DFT results

- calcium lanthanum sulfide (CaLaS₂) (P4/mmm), (110) slab, 8.6 Å film: HSE (remark: doubtful: it includes the strain energy of another functional's geometry) surface energy 0.53 J/m2
- Y-Ni-Sn compound Y₃NiSn₅ (P6̄2m): MACE-MPA-0 (machine-learned potential) atomic volume 24.5 A^3/atom
- lanthanum palladium nickel germanide (LaPdNiGe₂) (P4/nmm), (100) slab, 8.4 Å film: SOGGA work function 3.91 eV
- Mn-Co-Al compound MnCo₃Al₂ (P3̄m1), zinc on the aluminum site (ZnAl) (site 3 of 3), 1 in 12: r²SCAN (remark: doubtful) DOS within ~0.4 eV of E_F 0.479 states/eV per atom, degree of spin polarisation around E_F 33.87 %, net μ_spin per cell 26.11 μ_B, max. atomic spin moment m_s 3.205 μ_B
- CsAuF6 (R-3m), (11-20) surface, 8.1 Å film: HSE mean nearest-neighbour (NN) spacing 2.051 Å, geometric slab thickness excluding atomic radii 6.801 Å, minimum nearest-neighbour distance 1.886 Å
- hafnium niobium tungsten carbide (HfNbWC₃) (P3m1), titanium on the hafnium site (TiHf), 1 in 4: r²SCAN+D3(BJ)-ATM (remark: doubtful: the cells may differ in a second way, such as a distortion that only some of them made, so their differences needn't come from the stated change) substitution energy E_sub -0.14 eV
- BiGaO3 (Pmc21), neutral O vacancy (site 3 of 3), 30-atom cell: HSE mean radial shift ⟨Δr⟩ of the defect's first neighbours (negative if inward) -0.092 Å, maximum atomic displacement in the host lattice 0.374 Å
- Sc7NiI12 (R-3): HSE (remark: doubtful) calculated maximum bandgap in the neighbourhood of the Fermi energy 1.048 eV
- Mg23MnB8N24 (I4mm): revPBE0 calculated maximum bandgap in the neighbourhood of the Fermi energy 2.112 eV, calculated gap between the highest occupied and lowest unoccupied levels 2.112 eV, max. atomic spin moment m_s 4.093 μ_B
- CGaTa₂ MAX phase (P6₃/mmc), rhenium on the tantalum site (ReTa), 1 in 16: optPBE-vdW DOS within ~0.4 eV of E_F 0.397 states/eV per atom
- GeLu₄SnTe₂ (I4̄): HSE atomic volume 38.1 A^3/atom
- lanthanum titanium niobium oxide (LaTiNbO₆) (C2), fluorine on the oxygen site (FO) (site 2 of 6), 1 in 24: PBEsol+DMFT largest paramagnetic-state d-shell local moment at long times 0.719 μ_B, maximum instantaneous local moment of a d shell 1.328 μ_B
- CGe₃Si₂ (112̄0) surface (P3m1), 5.6 Å film: PET-OMAD-S (machine-learned potential) surface energy 0.80 J/m2
- scandium titanium germanide (ScTiGe₄), film with its surfaces parallel to the (010) planes, about 9 Å thick (on the ordered crystal's own axes), with Y for the outermost Sc: HSE DOS within ~0.2 eV of E_F 0.405 states/eV per atom, degree of spin polarisation around E_F -8.69 %, max. atomic spin moment m_s 0.638 μ_B
- strontium zinc fluoride (SrZn₂F₆) (C2/m), (010) slab, 6.0 Å film: r²SCAN ionization potential 7.42 eV
- mercury selenide (HgSe) (Pmmn): HSEsol calculated minimum direct energy gap 0.301 eV; vs measured: HgSe (F-43m): band gap = 0.0 eV (zero-gap material)